Calculated properties

Ir3Se6Br2 (R-3) | r2SCAN | compression modulus: 88 GPa
H₈Si₁₂C₄O₂₃F₂ (P1, No. 1) | r2SCAN | modulus of rigidity (G): 27 GPa | modulus of elasticity: 62 GPa
Si₁₅As₁₆P₂S₁₅ (P1, No. 1) | rev-vdW-DF2 | ΔE_f: -0.2 eV/atom
GeTa16Mo8Se47 (Cm) | r2SCAN | modulus of rigidity (G): 23 GPa | modulus of elasticity: 56 GPa
InAlAs₂ (Pna2₁, No. 33) | r2SCAN | volumetric mass density: 4.76 g/cm3 | energy relative to the most stable decomposition products: 7 meV atom⁻¹ | cohesion energy: 3.43 eV/atom
La3Ta3N8 (Pc), (100) surface | r2SCAN | γ_surf: 1.3 J/m2
NaRhS₂ (R3̄m, No. 166) | r2SCAN | cell volume per atom: 18 Å³/atom
CuInMo₂O₈ (P1̄, No. 2) | HSE06 | theoretical electronic band gap: 2.6 eV
V3Mo2Re4N8 (Pmn21) | r2SCAN | volumetric mass density: 11.49 g/cm3 | energy relative to the most stable decomposition products: 32 meV atom⁻¹ | cohesion energy: 6.16 eV/atom | electronic DOS g(E_F): 0.23 per eV per atom
GdAg₁₂Cd₁₁ZnGa₁₁Te₃₆ (Cm, No. 8) | r2SCAN+rVV10 | ΔE_f: -0.4 eV/atom
CsFeO₂ (P2₁3, No. 198) | PBEsol | ΔE_f: -1.5 eV/atom
LiFeO₂ (Pna2₁, No. 33) | r2SCAN+U | maximum magnetic moment on an individual atom: 3.71 μ_B | saturation magnetization: 0.00 T | energy of the lowest non-ferromagnetic order relative to the ferromagnetic state: -252 meV per magnetic atom; vs experimental value: LiFeO2 (tetragonal, I41/amd): ordered moment 4.5 μB (for Fe, 77 K)